Simulation summary

## Pb5SnS4Se2 (space group P-3m1)
r2SCAN results
volume: 27 A^3/atom

## CsKS (space group P4/nmm)
r2SCAN results
calculated Eg^dir: 2.876 eV

## Ga₂Al₂P₃Bi (space group P3m1)
mBEEF results
remark: doubtful: it includes the strain energy of another functional's geometry
formation energy from the elements: -0.4 eV atom⁻¹

## Zr₄N (space group Pm-3m)
PET-OMat-S (machine-learned potential) results
polycrystalline P-wave velocity: 5.561 km s⁻¹
shear sound speed (polycrystalline): 2.937 km s⁻¹
θD^el: 366.4 K

## Fe₅CoAl₃Si₃ (space group Imm2)
MACE-MPA-0 (machine-learned potential) results
isotropic shear modulus μ (Hill approximation): 131.1 GPa
polycrystalline Young's modulus (Hill): 334.9 GPa
maximum zone-centre vibrational frequency of the computational cell: 384.5 cm⁻¹
formation energy referenced to the Fm-3m phases of Co₂AlSi and Fe₂AlSi: -14.97 meV atom⁻¹
νH: 0.277
polycrystalline P-wave velocity: 8.114 km s⁻¹

## Lu₂AsBi (space group R-3m)
optB88-vdW results
average DOS within approximately ±0.2 eV of the Fermi level: 0.174 states/eV per atom
mean Fermi velocity ⟨vF⟩: 6.890 10⁵ m/s

## Ga₄Sb₃P (space group P-43m)
r2SCAN results
volume: 26 A^3/atom

## ZrSn₂S₅Se (space group P3m1)
HSE06+D3(BJ) results
formation energy from the elements: -1.0 eV atom⁻¹

## Rh₃AuAl₄ (space group P4/mmm)
PET-OMat-S (machine-learned potential) results
elastic modulus C44: 59.27 GPa
νH: 0.323
polycrystalline P-wave velocity: 5.271 km s⁻¹
shear sound speed (polycrystalline): 2.696 km s⁻¹
θD^el: 370.6 K

## WMoN₂ (space group P3m1)
PET-MAD-S 1.6 (machine-learned potential) results
volume: 12 A^3/atom

## La₇In (space group Fm-3m), +1.5% uniaxial deformation along [110]
r2SCAN results
average DOS within approximately ±0.2 eV of the Fermi level: 1.345 states/eV per atom
E_strain: 0.529 meV atom⁻¹
applied uniaxial stress (σ > 0 for tension): 0.435 GPa

## Ge₂S₃Se (space group P1)
PET-MAD-S 1.6+D3(BJ) (machine-learned potential) results
remark: doubtful: it relaxed to a cell whose proportions differ from the given one's by over 8%
maximum zone-centre vibrational frequency of the computational cell: 445.3 cm⁻¹

## Zn₈SeTe₇ (space group P3m1), biaxially strained by -3% in the (10-10) plane
PBEsol results
volume: 26 A^3/atom

## In3Te4 (space group R-3m), +1% biaxial strain in the (0001) plane, other dimensions held
HISS results
average DOS within approximately ±0.2 eV of the Fermi level: 0.193 states/eV per atom

## CaRuO₄ (space group I4₁/a), biaxially strained by +0.5% in the (001) plane
r²SCAN+rVV10 results
volume: 13 A^3/atom

## YZrPSe (space group R3m)
PET-MAD-S 1.6 (machine-learned potential) results
formation energy from the elements: -1.7 eV atom⁻¹